DFT results

| Formula | Space group | Case | Functional | Remark | Result |
|---|---|---|---|---|---|
| amorphous InGaZnO4 | - | In atom (neighbours O at 2.07, 2.09, 2.19, 2.20 and 2.21 Å; nearest metal In at 3.23 Å; 2.36 Å from the defect) at an O vacancy (charge +2; the missing O was bonded to 1 In, 2 Ga and 1 Zn; nearest metals Ga at 2.3 Å, In at 2.4 Å, Ga at 2.5 Å, Ga at 2.8 Å and Zn at 2.9 Å) | r²SCAN | not checked against measurements; a learned potential made the glass; without the cell's charged background, about 0.2 eV higher per unit of positive charge; with the core hole its sign may differ | In 1s binding energy shift in the initial-state approximation, relative to the In mean in the pristine film 0.50 eV; ΔE_B(In 1s, initial state) with respect to the same site in the defect-free cell 0.75 eV |
| Zn-doped wurtzite GaN with 18.8% cation substitution and compensating N vacancies on 6.25% of N sites | - | no applied stress, one SQS realization with cell contents Ga39Zn9N45 | HSE06 | not checked against measurements | a-axis lattice parameter 3.222 Å; unit-cell dimension along the c axis 5.225 Å |
| TiN(111)/o-Hf0.5Zr0.5O2/TiN(111) capacitor | - | O atom (bonded to 2 Hf at 2.02 to 2.07 Å and 1 Zr at 2.14 Å; 3.5 Å into the orthorhombic Hf0.5Zr0.5O2 from the electrode's outer plane that the polarization points away from) in a stack | PBEsol ΔSCF on r²SCAN geometries | atoms' shifts narrowly missed their lab check; one small model of the interface; the stack's own moments are left out; the shift's zero is unsure by a few tenths of an eV | O 1s binding energy shift with respect to the average peak position in orthorhombic Hf0.5Zr0.5O2 at 3–5.5 Å from the metal -0.28 eV; initial-state part of the O 1s shift (relative to the mean line 3 to 5.5 Å from the metal in the orthorhombic Hf0.5Zr0.5O2) -0.30 eV; final-state (screening) part of the O 1s shift (relative to the mean line 3 to 5.5 Å from the metal in the orthorhombic Hf0.5Zr0.5O2) 0.02 eV |
| MoF5(ads) → MoF4(ads) + F(ads) on Mo(110) at a B precoverage of 23.2 nm⁻² | - | lateral cell area: 1.12 nm² | RPBE//rev-vdW-DF2 | a ligand has nearly left the adsorbed molecule; the saddle has no imaginary mode on a rigid slab | transition-state energy relative to the adsorbed reactant 0.02 eV |
| HfO2 in the amorphous state | - | one N2 molecule | r²SCAN on r²SCAN+rVV10 geometries | not checked against measurements; a learned potential made the glass; for the intact gas, which may also react with the glass | energy of solution at the energetically preferred site (w.r.t. the free gas, negative means bound, median of 5 model cells) 1.73 eV |
| Heusler GaTiNi2 | Fm-3m | relaxed using the r2SCAN functional | HSE06 + Boltzmann transport with a constant mean free path | the same calculation in r2SCAN missed its lab check; the lattice has imaginary phonons at 295 K in one or more functionals; the mean Hall coefficient's sign depends on the scattering that is assumed | ordinary Hall effect (OHE) coefficient at 295 K (weak field, negative for electrons) -0.118 ×10⁻¹⁰ m³/C |
| methylated amorphous SiO2 with 2.8 Si-CH3/nm² and 1.4 OH/nm² (model of SiOCH) | - | bis(ethylbenzene)molybdenum adsorbed, slab cell with a surface area of 1.45 nm² | transition-state theory on HSE06-D3(BJ)//r²SCAN+rVV10 | not checked against measurements; one patch of a glass that a learned potential made; the slab may have a lower form | Arrhenius activation energy of molecular desorption at 250 °C 0.87 eV; 150 °C rate constant for desorption as the intact molecule, as log10(k/s⁻¹) 8.0; 250 °C rate constant for desorption as the intact molecule, as log10(k/s⁻¹) 10.0; 350 °C rate constant for desorption as the intact molecule, as log10(k/s⁻¹) 11.3; 450 °C rate constant for desorption as the intact molecule, as log10(k/s⁻¹) 12.2 |
| amorphous indium zinc oxide with an atomic In:Zn ratio of 2:1 | - | O atom (of a hydroxyl; neighbours In at 2.13 Å (which has 6 O), In at 2.22 Å (6 O); H at 0.991 Å; 0.99 Å from the defect) at interstitial H (charge -1; as a hydroxyl; nearest metals In at 2.6 Å, Zn at 2.7 Å, In at 2.7 Å, In at 2.7 Å and Zn at 2.8 Å) | LAK ΔSCF on r²SCAN geometries | a learned potential made the glass; it may ionize in a larger cell; metals trap two of the electrons, and in HSE06 such forms are almost never as stable as charge +1; without the cell's charged background, about 0.2 eV higher per unit of positive charge | O 1s core-level shift (CLS) from the mean O binding energy in the pristine film 0.71 eV |
| amorphous 5:1:3 indium-gallium-zinc oxide | - | In atom (bonded to 5 O; 2.82 Å from the defect) at interstitial H (charge -1; as a hydroxyl; nearest metals Zn at 2.6 Å, In at 2.8 Å, In at 2.9 Å, In at 3.1 Å and In at 3.1 Å) | HSE06 on r²SCAN geometries | such values missed their lab check, which had only other elements; a learned potential made the glass; metals trap two of the electrons, and in HSE06 such forms are almost never as stable as charge +1; includes a lasting rearrangement of the glass | C_Q(¹¹⁵In) -250 MHz |
| SiO2/Si3N4 | - | Si atom (bonded to 1 H at 1.47 Å and 3 N at 1.71 to 1.76 Å; 2.0 Å into the amorphous Si3N4 from the interface) in a stack | PBEsol ΔSCF on HSE06 geometries | atoms' shifts narrowly missed their lab check; one small model of the interface; the frozen core made Si's shifts 12% too large in test molecules | Si 2p CLS vs. mean BE inside a-Si3N4 -0.13 eV; initial-state (IS) term of the Si 2p core-level shift (CLS) with the mean line inside the amorphous Si3N4 taken as zero -0.42 eV; final-state (relaxation) component of the Si 2p chemical shift referenced to the mean peak position inside the amorphous Si3N4 0.29 eV |
| the gas-phase dissociation SnH(vinyl) → Sn(vinyl) + H | - | - | CCSD(T)//ωB97X-D3(BJ) | not checked against measurements | bond cleavage energy at 0 K 2.62 eV |
| CH3N(CH3)CH2CHN(C)CH3 on the Al/Co-terminated (110) surface of CoAl | - | - | rev-vdW-DF2 | this method missed its lab check | formation energy w.r.t. CH4(g) + NH3(g) + H2(g) 5.34 eV |